DFT results

jacobsite (manganese ferrite), start: r²SCAN by DFT (r2SCAN) -> energy gap Eg of the r²SCAN calculation used as input to G₀W₀ 0.18 eV
Rh3Ir3GeAs3 (P-6m2) by DFT (r2SCAN) -> total magnetic moment per atom 0.0 Bohr magnetons per atom
NdPdGa (Pnma) by DFT (r2SCAN) -> density ρ 8.50 g/cm3, formation energy with respect to competing phases -30 meV/atom, density of states at the Fermi level 0.58 per eV per atom
half-Heusler TaFeSb(331) surface, no spin by r2SCAN+rVV10 (remark: may be polar) -> γ_surf 2.6 J/m²
CaMo2O4 (Fd-3m) by r2SCAN+U (remark: with most of the surface rearranged) -> elongation ratio of the Wulff shape 1, flatness of the Wulff construction 1, area-averaged γ of the equilibrium crystal shape (ECS) 1.41 J/m², energy of formation of a 5 nm nanocrystal -2.199 eV atom⁻¹, equilibrium crystal shape (ECS) sphericity Ψ 0.94
Cu(NO3)2 (copper(II) nitrate) (R-3), (21-31) surface by r2SCAN+U+rVV10 (remark: may be polar) -> γ_surf 0.4 J/m²
NaBiTiO4 (Pca21) by r2SCAN+rVV10 -> density ρ 6.22 g/cm3, formation energy with respect to competing phases 23 meV/atom, cohesive energy of the solid 5.21 eV atom⁻¹
Se8S (P3121) by DFT (r2SCAN) -> total magnetic moment per atom 0.0 Bohr magnetons per atom
Y6Pt7Cu(3-2-12) surface (R-3) by DFT (r2SCAN) -> γ_surf 1.2 J/m²
Tl2SrTe2 (P-3m1) by hybrid DFT (HSE06) -> calculated energy band gap 1.3 eV
In4S3 (Pnnm), start: r²SCAN by G0W0@r2SCAN -> lowest direct Eg^QP (G0W0 from r2SCAN) 1.34 eV, lowest direct bandgap relative to the fundamental bandgap (one-shot GW from r2SCAN) 0.00 eV
GaSbO4 (P21/c) by G0W0 with spin-orbit coupling -> calculated energy band gap 3.8 eV
TaIrAs(210) surface (Pnma) by DFT (r2SCAN) -> E_vac − EF 4.7 eV
Cs3KAu2Br2 (P4/mmm) by r2SCAN+rVV10 -> rigidity modulus 11 GPa, elastic modulus 28 GPa
Sc5Ge2S3 (C2/m) by DFT (r2SCAN) -> rigidity modulus 64 GPa, elastic modulus 155 GPa
Ti4Ru2RhPb2 (I4/mmm) by DFT (r2SCAN) -> density ρ 9.32 g/cm3, cohesive energy of the solid 5.18 eV atom⁻¹, density of states at the Fermi level 0.631 per eV per atom